Simulation summary

amorphous InGaZnO4 cooled from the melt at 270 K/ps, no defects / LAK ΔSCF on r2SCAN geometries (remark: such values missed their lab check; a learned potential made the glass) / change in the mean binding-energy difference O 1s less Ga 2p (relative to crystalline β-Ga2O3, mean over 8 quenched samples): -0.34 eV / change in the mean binding-energy difference O 1s less Ga 2p (relative to crystalline β-Ga2O3, lowest of 8 quenched samples): -0.50 eV / change in the mean binding-energy difference O 1s less Ga 2p (relative to crystalline β-Ga2O3, highest of 8 quenched samples): -0.22 eV / scatter (1σ) of the change in the mean binding-energy difference O 1s less Ga 2p (over 8 quenched samples): 0.09 eV / change in the mean binding-energy difference O 1s less In 3d (relative to crystalline In2O3, mean over 8 quenched samples): 0.10 eV / change in the mean binding-energy difference O 1s less In 3d (relative to crystalline In2O3, lowest of 8 quenched samples): -0.03 eV
Ti3B4 (Immm, #71) / RPBE//rev-vdW-DF2 (remark: not checked against measurements) / formation energy: -0.92 eV per atom
polar orthorhombic (Pca21) ZrO2 with Al on 6.25% of the cation sites and compensating vacancies on 1.56% of the O sites, (001) film at +1% biaxial strain, one quasi-random Zr30Al2O63 cell, uniform polarization reversal with oxygen crossing the cation planes, through Pbcm / DFT-LDA (remark: the same calculation in r2SCAN+rVV10 missed its lab check; real films switch at far lower fields) / intrinsic coercive field from the path's steepest slope (forward): 17.1 MV/cm / intrinsic coercive field from the path's steepest slope (backward): 13.6 MV/cm
hcp ruthenium (11-20) surface beneath a thin melt-quenched layer of SiC, layer loading 45 atoms per square nanometre, mean of 2 model structures, 80 Å² cell in plane / r2SCAN + Boltzmann transport (remark: this method missed its lab check; a learned potential made the layer) / diffuseness 1 - p of electron scattering (share of drift momentum lost, 0 if specular): 0.843 / added resistivity times thickness per surface of a thick film (averaged over current directions): 6.49 μΩ cm nm / added resistivity times thickness per surface of a thick film (current along [0001]): 3.51 μΩ cm nm / added resistivity times thickness per surface of a thick film (current along [1-100]): 9.47 μΩ cm nm
reaction Rh(C2H4)2(Cp)* + H* → Rh(C2H4)2* + CpH* on Si-terminated MnP-type RhSi(011) (axes b < a < c) / RPBE//rev-vdW-DF2 (remark: this method puts whole depositions too far uphill) / reaction energy (each species adsorbed separately): -1.59 eV
amorphous GaZnO_x (Ga/Zn = 5/1), Zn atom (bonded to 4 O at 1.90 to 1.98 Å), melt-quench model no. 1, without defects / r2SCAN with semicore states (remark: such values missed their lab check; a learned potential made the glass) / quadrupole coupling C_Q of ⁶⁷Zn: -12.9 MHz
gaseous ScCl2(NHMe), name: dichloro(methylamido)scandium / ωB97X-D3(BJ) / Hirshfeld charge on the Sc atom: 0.70 e / Hirshfeld charge on each Cl atom: -0.28 e / Hirshfeld charge on the methylamido ligand: -0.15 e
HCl-covered rutile TiO2(110) (1.7 HCl/nm², initially bare), simulation cell with a 1.15 nm² cross-section parallel to the surface / HSE06//r2SCAN+rVV10 (remark: sensitive to the slab's thickness) / highest occupied level of the slab's upper half (relative to vacuum): -8.67 eV / lowest unoccupied level of the slab's upper half (relative to vacuum): -4.99 eV
the reaction HCOO* → CO2* + H* on Rh(111) precovered with 6.0 CO per nm², 1.01 nm² cell / optB88-vdW//rev-vdW-DF2 (remark: not checked against measurements) / reaction energy (each species adsorbed separately): 0.13 eV
RuAl (Pm-3m, #221), shear plane (110), shear direction [1-10], remaining stresses zero / DFT (r2SCAN) / true shear stress (at 21% shear strain): 18.8 GPa / true shear stress (at 23.5% shear strain): 20.1 GPa / true shear stress (at 24.5% shear strain): 19.9 GPa / true shear stress (at 25.4% shear strain): 19.4 GPa / true shear stress (at 26.2% shear strain): 18.6 GPa / true shear stress (at 28% shear strain): 17.0 GPa
adsorbate-free GaN(10-10), reaction In (adatom) + Ga (top layer) → In (top layer) + Ga (adatom) (incorporation of an adatom), cell cross-section 1.32 nm² parallel to the surface / rev-vdW-DF2//r2SCAN+rVV10 (remark: not checked against measurements; includes a rearrangement of the surface) / incorporation energy (negative if favourable): 0.84 eV
Mo(110) with one threefold-site O atom per two top-layer Mo atoms (2×1 periodicity), Cl atom (bonded to 3 Mo of the surface) of reacted MoCl5 (split into Cl4Mo (on Mo and O) and Cl (on Mo)), surface concentration Γ = 0.89 nm⁻² / r2SCAN ΔSCF on r2SCAN+rVV10 geometries (remark: its lab check passed, but had no case like this; other products may be lower) / core-level Cl 2p3/2 binding energy (from the Fermi level, calibrated to one measured line): 198.84 eV
surface dissociation step AlClI2* + * → AlI2* + Cl* on Al/Rh-terminated RhAl(110) / harmonic transition-state theory on optB88-vdW//rev-vdW-DF2 (remark: the same calculation in rev-vdW-DF2 missed its lab check on barriers; the saddle has no imaginary mode on a rigid slab) / log10 of the reaction probability per collision from the gas (300 °C): 0.0
La on Si's site in a stack of amorphous SiO2 between TiN(001) electrodes with 1.7 more O per nm², 9.8 Å from the electrode's outer plane at interface 2, in the amorphous SiO2, at a site bonded to 4 O, 8.6×10¹³ per cm² / DFT (r2SCAN) (remark: one site in one model; includes another atom's leaving its site) / number of Bader electrons that the electrode gains from the defect: -0.45 / Bader charge of the La atom: 2.20 e / length of the La atom's shortest bond, to O: 2.17 Å
oxygen vacancy near the a-Al2O3/a-SiO2 interface, 1.2 Å into the amorphous Al2O3 from interface 1, total charge +2, reaction: H in the O vacancy + H on a nearby anion → the vacancy + H2 / HISS + transition-state theory with a kT/h prefactor (remark: one path at one site in one model; more than one step, with one saddle converged; the reactants have a lower arrangement; not checked against measurements) / log10 of the zero-point-corrected forward rate per second (at 125 °C): 6.3 / log10 of the zero-point-corrected forward rate per second (at 400 °C): 9.3
InAl7N8 (Cm, #8), C substituting for In, alloy with ordered site occupancies / r2SCAN with HSE06 band edges (remark: a charge may not be stable; the host's gap may be too narrow; this method missed its lab check) / transition level above valence band (+1/0): 3.80 eV / transition level below conduction band (+1/0): 0.73 eV / transition level above valence band (0/-1): 3.98 eV / transition level below conduction band (0/-1): 0.55 eV
F in place of one Ta atom 0.9 Å below the N-terminated ε-TaN(10-11) surface, F relaxes off the site / RPBE on rescaled rev-vdW-DF2 geometries (remark: the same calculation in rev-vdW-DF2 missed its lab check on pure metals; metastable, as the impurity lies over 1 eV lower away from the site) / substitution energy (F taken from gaseous HF minus ½ H2, Ta returned to solid Ta): 1.47 eV / segregation energy (from the like site 3.3 Å deep, negative if this site is favored): -2.90 eV
AlN(0001), with three F for every four top Al atoms, etch step *AlF + *N + HF(g) + H2O(g) → *AlF-F + *N-H + H2O(g) (HF splitting its H-F bond over AlF and N, with H2O as the proton's relay), at a site with one N that starts bonded to Al at 1.91, Al at 1.93, Al at 1.94 and Al at 1.95 Å, 1.00 nm² cell / HSE06-D3(BJ)//r2SCAN+rVV10 (remark: not checked against measurements; the polar slab has an unscreened field) / co-adsorption energy of both molecules before reaction (negative if bound): -3.76 eV
unsupported 8-cation-layer HfO2 (112) slab cleaved from the tetragonal P42/nmc phase, Miller indices referred to a 3.6 × 3.6 × 5.2 Å cell, under -1.5% biaxial strain, clean surfaces / r2SCAN+rVV10 (remark: not checked against measurements; it may have no barrier to the lower form; only metastable) / mean cation Bader charge in cation layer 1 (counted from the surface, mean of both faces): 2.60 e / mean cation Bader charge in cation layer 2 (counted from the surface, mean of both faces): 2.63 e / mean cation Bader charge in cation layer 3 (counted from the surface, mean of both faces): 2.68 e / mean cation Bader charge in cation layer 4 (counted from the surface, mean of both faces): 2.66 e
zinc-blende GaSb (F-43m, #216), In substituting for Ga, neutral point defects, number density 1·10²⁰ cm⁻³ / PBEsol (partly with r2SCAN force constants) + T-matrix and Boltzmann transport (remark: the same calculation in r2SCAN missed its lab check; the host's gap nearly or wholly closes in this functional) / lattice thermal conductivity at 300 K (free paths limited by boundaries to 20 nm): 3.65 W/(m K) / lattice thermal conductivity at 300 K (free paths limited by boundaries to 100 nm): 7.42 W/(m K) / lattice thermal conductivity at 300 K (free paths limited by boundaries to 1000 nm): 13.9 W/(m K)
interstitial H atom near the interface of Al0.25Ga0.75N strained in-plane to GaN(0001), 0.1 Å into the Al0.25Ga0.75N from interface 2, the N face, (000-1), of GaN against Al0.25Ga0.75N, bonded to 1 Ga + 1 N at charge +1, bonded to 1 Al + 2 Ga at charge -1 / hybrid DFT (HSE06) (remark: one site in one model; shallow levels aren't counted) / stable charge with the Fermi level at the VBM of GaN: 1 e / stable charge with the Fermi level at the CBM of GaN: -1 e
the gas-phase dissociation Ti(MeCp)Br3⁺ → TiBr3 + MeCp⁺ / ωB97M-V//ωB97X-D3(BJ) (remark: not checked against measurements; a ground state's spin is unsure) / dissociation energy at 0 K: 2.14 eV
O + In system (two neutral atoms in free space), spin-polarized (unrestricted), lowest state found / scalar-relativistic r2SCAN / net number of unpaired spins (0.2 Å apart): 1 / net number of unpaired spins (0.25 Å apart): 1 / net number of unpaired spins (0.3 Å apart): 1 / net number of unpaired spins (0.35 Å apart): 1 / net number of unpaired spins (0.4 Å apart): 1 / net number of unpaired spins (0.45 Å apart): 1
gaseous TeBr2⁺, doublet, cation of: tellurium dibromide / ωB97X-D3(BJ) / harmonic wavenumber (mode 1 of 3 in ascending order): 98 cm-1 / harmonic wavenumber (mode 2 of 3 in ascending order): 315 cm-1 / harmonic wavenumber (mode 3 of 3 in ascending order): 317 cm-1